Simulation summary

WCr2 [Fd-3m], neutral W vacancy, 24-atom cell, Cr-rich by HSE06 hybrid DFT (remark: doubtful: it includes the strain energy of another functional's geometry) => formation enthalpy 5.96 eV
tetragonal PtRh [P4/nmm, #129], neutral rhodium vacancy (VRh), 32-atom cell, Rh-rich by r²SCAN+SOC (remark: doubtful: it includes the strain energy of another functional's geometry) => formation enthalpy 1.24 eV